Simulation summary

K3DyV2O8 [No. 164], P at the O position (P_O) (2-fold site), 12.5% P by LDA+U+SOC (remark: not the ground state; doubtful) => net spin moment of the cell 5.9 μB, largest spin moment on one atom 4.838 μB, largest orbital moment on one atom, in size 3.434 μB
Zn2CrAl3O8 [No. 166], neutral Zn vacancy (V_Zn), 28-atom cell by r2SCAN => net spin moment of the cell 4 μB
murdochite-type Mg6MnO8, Na at the Mg position (Na_Mg), 4.17% Na by TM => net spin moment of the cell 11 μB, largest spin moment on one atom 2.734 μB
GaS [No. 166], Ta at the Ga position (Ta_Ga), 1 in 14 by AK13 => net spin moment of the cell 1.996 μB, largest spin moment on one atom 1.386 μB
LaTaO4 [No. 36], Mo at the La position (Mo_La), 1 in 4 by WC => net spin moment of the cell 3 μB, largest spin moment on one atom 2.380 μB
BaVO3Cl [No. 62], F at the O position (F_O) (2-fold site), 1 in 24 by vdW-DF-C09 => net spin moment of the cell 1 μB, largest spin moment on one atom 0.774 μB
pyrite-type PtN2, Mn at the Pt position (Mn_Pt), 6.25% Mn by PBEsol => net spin moment of the cell 3 μB, largest spin moment on one atom 2.770 μB
Ba2MnS3 [No. 62], neutral Ba vacancy (V_Ba) (10-fold site), 48-atom cell by PBEsol (remark: not the ground state) => net spin moment of the cell 38 μB, largest spin moment on one atom 3.993 μB
L12 TaRh3, Cr at the Rh position (Cr_Rh), 1 in 24 by PBEsol (remark: doubtful) => net spin moment of the cell 2.38 μB
KC2N2I [C2/m], neutral K vacancy, 24-atom cell by r2SCAN => net spin moment of the cell 1 μB, largest spin moment on one atom 0.123 μB
Ba2V3O9 [No. 4], Cr at the vanadium position (Cr_V) (site 3 of 3), 1 in 6 by r2SCAN+rVV10 => net spin moment of the cell 3 μB
CsRbH2 [P4/mmm], neutral Cs interstitial, 32-atom cell by LDA (remark: doubtful: the moment doesn't fit the electron count, so bands are partly filled on this k-mesh) => net spin moment of the cell 0.808 μB, largest spin moment on one atom 0.180 μB
CdZn4S5 [No. 8], neutral interstitial H atom (H_i), 30-atom cell by TASK => net spin moment of the cell 1 μB, largest spin moment on one atom 0.220 μB
orthorhombic BeSiN2, neutral Be-on-Si antisite defect (Be_Si), 32-atom cell by r2SCAN (remark: doubtful: the moment doesn't fit the electron count, so bands are partly filled on this k-mesh) => net spin moment of the cell 0.830 μB, largest spin moment on one atom 0.443 μB
B-Nb2O5 [C2/c], Zn substituting for Nb, 1 in 8 by PBEsol => net spin moment of the cell 3 μB, largest spin moment on one atom 0.953 μB
CsRb4I5 [No. 166], Ba at the Rb position (Ba_Rb) (site 2 of 2), 1 in 12 by r2SCAN+D3(BJ)-ATM (remark: doubtful: the moment doesn't fit the electron count, so bands are partly filled on this k-mesh) => net spin moment of the cell 0.780 μB, largest spin moment on one atom 0.183 μB